DFT results

PBEsol run on ordered Sn0.25Si0.75O2 (C2/m), neutral oxygen vacancy (VO) (next to 2 Si and 1 Sn), 48 atoms per supercell, pure elements as reference finished: defect formation energy = 4.67 eV
rSCAN run on NbC (I4/mmm), neutral interstitial boron atom (B_i), +1.6% biaxial (001) strain, 32-atom supercell, C-rich conditions (remark: doubtful: it includes the strain energy of another functional's geometry) finished: defect formation energy = 3.17 eV
PET-MAD-S 1.6 (machine-learned potential) run on ordered Ta0.25Nb0.75N (Cm), neutral niobium vacancy (VNb) (site 2 of 3), 24 atoms per supercell, pure elements as reference finished: defect formation energy = 2.57 eV
MACE-MPA-0 (machine-learned potential) run on HfTaNbC3 (P3m1), neutral tantalum vacancy (VTa), 24 atoms per supercell, pure elements as reference finished: defect formation energy = 5.62 eV
PBEsol run on Li3NbS2Te2 (Cmm2), neutral sulfur on the tellurium site (STe), 32 atoms per supercell, pure elements as reference finished: defect formation energy = -1.17 eV
PET-OMAD-S (machine-learned potential) run on Nb, neutral interstitial nitrogen atom (N_i), 32 atoms per supercell, pure elements as reference finished: defect formation energy = -2.53 eV
PBEsol run on Pt8Ge3Si5 (Pm), neutral Si vacancy (site 1 of 4), 32-atom cell, from the pure elements (remark: doubtful: it includes the strain energy of another functional's geometry) finished: defect formation energy = 1.79 eV
PBE run on Mg2CdZnO4 (P1), neutral oxygen vacancy (VO) (site 8 of 8), 32 atoms per supercell, pure elements as reference finished: defect formation energy = 4.51 eV
PBE run on Ti3MoSi8 (Imm2), neutral molybdenum on the titanium site (MoTi) (site 2 of 2), 36 atoms per supercell, pure elements as reference finished: defect formation energy = 1.36 eV
r2SCAN run on Ge5Si (Imm2), neutral germanium on the silicon site (GeSi), -0.75% biaxial (001) strain, 54-atom supercell, Ge-rich conditions (remark: doubtful: it includes the strain energy of another functional's geometry) finished: defect formation energy = 0.04 eV
SevenNet-l3i5 (machine-learned potential) run on ordered Sn0.2Si0.8C (R3m), neutral carbon on the silicon site (CSi) (site 4 of 4), 30 atoms per supercell, pure elements as reference finished: defect formation energy = 4.69 eV
PBEsol run on ScAg2Al (Fm-3m), neutral Al vacancy, 32-atom cell, from the pure elements finished: defect formation energy = 2.41 eV